| Compound | Space group | System | Functional | Remark | Result |
|---|---|---|---|---|---|
| Y-Pd-Ga compound YPd3Ga4 | P4/mmm | - | DFT (PBEsol) | without LO-TO splitting | top zone-centre optical mode 222 1/cm |
| K2FeGeTe4 | I-42m | -0.5% uniaxial strain along [001] | DFT (PBEsol) | without LO-TO splitting | top zone-centre optical mode 244 1/cm |
| Y-Mn-Sn compound YMn2Sn2 | I4/mmm | lattice fixed to that of YMn2Ge2 | DFT (PBEsol) | without LO-TO splitting | top zone-centre optical mode 343 1/cm |
| ordered InP0.8Sb0.2 | I-4m2 | - | PET-OMAD-S (machine-learned potential) | - | bulk elastic modulus 59 GPa |
| CuSbSiTe4 | I-4 | - | DFT (PBEsol) | - | min. optical phonon freq. at Γ (imag. as negative) 40.57 1/cm |
| BaN6 (barium nitride) | Fddd | - | EV93 | - | average electronic part of the relative permittivity 2.834; isotropically averaged refractive index n(λ → ∞) 1.683 |
| In3BP4 | R3m | - | r2SCAN meta-GGA | - | E_form -0.07 eV per atom |
| La-Al compound La3Al | Pm-3m | - | AM05 | - | E_form -0.19 eV per atom |